Computed values

[r2SCAN+rVV10] SiH₃(NiPr₂) adsorbed at the bare (101̄0) facet of GaN, coverage 1.01 per nm², intact (remark: not checked against measurements; at best metastable, as a reacted form is lower in r2SCAN+rVV10): adsorbate binding energy E_b (more negative = stronger binding) = -1.38 eV
[rev-vdW-DF2//r2SCAN+rVV10] otherwise adsorbate-free InN(112̄0) surface, reaction NH3(g) + C2H5* → NH2* + C2H6(g) (exchange with a surface group; the molecule's H atom bonds to the surface group's C atom, and the rest of the molecule stays on the surface) at a surface In atom, a neighbouring N bears H, 1.40 nm² cell (remark: not checked against measurements; the barrier may be largely the molecule's release from another site): barrier height referenced to the adsorbed state = 1.71 eV, saddle-point energy relative to the separated reactants = 0.21 eV, E_a,rev (from adsorbed products) = 0.42 eV